Simulation summary

formula	case	functional	remark	result
α-cristobalite SiO2(101) surface with 4.9 single silanol groups per nm²	band of the Si-O stretch of OH bonded to Si (mixed with the bend of OH bonded to Si; motion of the slab's own bonds; 9 modes per cell) at the reacting site before the step O-H* + Hf(OiPr)4 → O-Hf(OiPr)3* + iPrOH, in-plane cell area of 1.6 nm²	rev-vdW-DF2	such values missed their lab check in r2SCAN+rVV10	intensity-weighted average harmonic wavenumber 900 1/cm
diamond cubic silicon	Se_{Si}–Cl_{i} center, charge 0, Cs symmetry, local vibrational mode: the only one, mainly a stretch of Si-Cl	PBEsol at r2SCAN's lattice	-	harmonic frequency calculated in the 64-atom host supercell with one k-point 525 1/cm
hydroxylated m-HfO2(-111) surface (OH coverage: 2.3 nm⁻² terminal, 2.3 nm⁻² bridging)	band of the bend of OH bonded to two Hf (the highest in wavenumber of 3 such; 2 modes per cell) at the reacting site before the step O-H* + HfCp2Cl2 → O-Hf(C5H5)2Cl* + HCl, in-plane cell area of 1.3 nm²	GGA-PBEsol	such values missed their lab check in r2SCAN+rVV10; other bonds also changed, which the equation doesn't show	intensity-weighted average harmonic wavenumber 805 1/cm